First-principles data

crystal & case & functional & remark & result \\
\hline
diamond cubic elemental silicon & point defect Pt_i, charge +1, spin 1/2, about C2h symmetry, nucleus: Si with 4 Si at 2.32 to 2.37 Å, 3.91 Å from the atom with the most spin, mean of 4 alike & HSE & probably depends on the cell's size & local spin population from Voronoi analysis 0.018 electrons; site-projected net spin of p character (PAW sphere) 0.008 electrons; d-orbital spin population in the atom's PAW sphere 0.001 electrons \\
IrO(CH2CHCH2)(ads) on Ir(211) & - & rev-vdW-DF2 & - & net QTAIM charge on the adsorbate -0.39 e; adsorption-induced work function change at a coverage of one adsorbate per 1.09 nm² -0.48 eV; wavenumber of the stiffest harmonic adsorbate mode 3106 cm-1 \\
polar orthorhombic HfO2 whose cation sites are 6.25% Gd and 3.12% Si, with 1.56% of the O sites vacant to compensate & stress-free, Hf29Gd2SiO63 SQS supercell, one configuration & LDA & - & mean static relative permittivity at constant strain 22.7; low-frequency dielectric constant along [100], the long axis, at constant strain 19.6; strain-clamped static dielectric constant εbb 24.0; εcc(0) at fixed strain, c being the polar axis 24.5 \\
dissociative ionization of gaseous CF3CO into CF2CO + F⁺ + 2 e⁻ by electron impact & parent molecule: trifluoroacetyl radical & r2SCAN-D4//ωB97X-D3(BJ) & not checked against measurements & reaction threshold energy from thermochemistry at 0 K 21.45 eV \\
Sn occupying a single Si vacancy 3.5 Å below the δ-Ni2Si(100) surface with Ni termination & lattice constants ordered b < a < c & rev-vdW-DF2 & - & vertical offset of Sn above the highest atoms of the clean substrate -3.41 angstrom; distance of Sn from the ideal lattice position 0.12 angstrom; minimum Sn–Ni interatomic distance 2.44 angstrom; Bader charge on Sn 0.49 e; maximum host-atom displacement 0.34 angstrom \\
β-Si3N4(0001) surface with 6.0 NH2/nm² and 6.0 NH/nm² & reaction N-H* + SiMe(NMe2)3 → N-SiMe(NMe2)2* + HNMe2 (first ligand exchange), 1.50 nm² slab cell & r2SCAN+rVV10 & this method missed its lab check on barriers & activation barrier from the adsorbed state 2.07 eV; ETS − E(separated reactants) 1.40 eV; reverse reaction barrier relative to the adsorbed product state 2.15 eV; effective energy barrier including the desorption step (largest climb from any state to any later state) 2.07 eV \\
In-Zn-O in the amorphous phase (In:Zn at. ratio 1:2) & O atom (bonded to 2 In and 2 Zn; 3.57 Å from the defect) at an O vacancy (charge 0; the missing O was bonded to 2 In and 2 Zn; nearest metals In at 1.5 Å, Zn at 1.9 Å, In at 2.6 Å, Zn at 3.0 Å and Zn at 3.0 Å) & r²SCAN & not checked against measurements; a learned potential made the glass; with the core hole its sign may differ & initial-state O 1s core-level shift (CLS) from the mean O binding energy in the defect-free film -0.04 eV; ΔEB(O 1s, initial state) with respect to the same site in the defect-free cell -0.29 eV \\
monoclinic HfO2 (P21/c) alloyed with Ce at 12.5% of the metal sites & epitaxial constraint: polar phase (111), biaxial strain +2%, orientation of lowest energy for this phase, 1 SQS, Hf28Ce4O64 & LDA & not checked against measurements & calculated VBM–CBM gap (counting any defect levels) 2.26 eV \\
CO2* → CO* + O* on Al/Ir-terminated IrAl(110) & - & optB88-vdW//rev-vdW-DF2 & not checked against measurements & reaction energy relative to isolated adsorbed species, without coadsorbate interactions -1.33 eV \\
H-covered RuAl(110) at a coverage of 1.0 H atoms/nm², starting from the clean surface & reaction 1/2 H2(g) → H(surface), lateral cell area of 1.00 nm² & rev-vdW-DF2//r2SCAN+rVV10 & r2SCAN+rVV10 missed its lab check; r2SCAN+rVV10's magnetism here may be an artefact & cumulative average reaction energy up to this coverage, starting from zero -0.64 eV \\
amorphous multicomponent oxide with In, Ga and Zn cations in a mole ratio of 4:1:1 & In atom (bonded to 5 O at 2.05 to 2.27 Å), pristine structure from quench run 3 & r²SCAN & such values missed their lab check, which had only other elements; a learned potential made the glass & QCC C_Q for In-115 -117 MHz; EFG asymmetry parameter η 0.09 \\
Ga-doped m-ZrO2 (P21/c), 6.25 cat% Ga, with 1.56% compensating O vacancies & epitaxial constraint: polar phase (001), biaxial strain -1%, orientation of lowest energy for this phase, 1 SQS, Zr30Ga2O63 & r2SCAN+rVV10 & - & average dynamical charge of Ga, Born (transverse) 3.53 e; average dynamical charge of Zr, Born (transverse) 5.27 e; average dynamical charge of O, Born (transverse) -2.62 e \\
reaction MoF6* + Si* → MoF5* + SiF* on Si-terminated tetragonal MoSi2(112) precovered with 16.9 Si per nm² & simulation cell of 1.24 nm² in the surface plane & harmonic transition-state theory on optB88-vdW//rev-vdW-DF2 & the same calculation in rev-vdW-DF2 missed its lab check on clean surfaces' barriers; the layer rearranges into a lower form than its reference; the surface itself rearranges; the layer has a lower arrangement that the search missed; the path may rise further; only an estimate, as no saddle converged; may be too fast, as any rise to the separated fragments isn't counted & log10(kf/s⁻¹) at 200 °C, per site at unit coverages -3.1; log10(kf/s⁻¹) at 300 °C, per site at unit coverages -0.3; log10(kf/s⁻¹) at 400 °C, per site at unit coverages 1.6 \\
the aqueous cleavage of the Si-Ge bond of SiH(OH)2-GeH3 (a cluster model of SiGe) by OH⁻ & 3 further explicit waters, etchant at 1 mol/L, associative path & PBE0-D3(BJ)/SMD//B3LYP-D4 & this method missed its lab check; ωB97M-V's barriers for Ge and SiGe are far above those from measured etch rates & Gibbs free energy of activation ΔG‡ at 25 °C for the greatest climb from the reactants or any previously reached minimum 50.9 kJ/mol; base-10 logarithm of the per-bond Eyring rate in s⁻¹ at 25 °C and an etchant concentration of 1 mol L⁻¹ 3.9 \\
the gas-phase reaction AlCl2(O2CH) → AlCl2 + O2CH & - & r2SCAN-D4//PBE0-D3(BJ) & not checked against measurements & bond dissociation enthalpy at 298 K 521.7 kJ/mol \\
splitting of a free TeO2Br2 molecule into neutral TeOBr2 and O fragments & - & r2SCAN-D4//ωB97X-D3(BJ) & not checked against measurements & bond dissociation energy (BDE) at 0 K 2.16 eV \\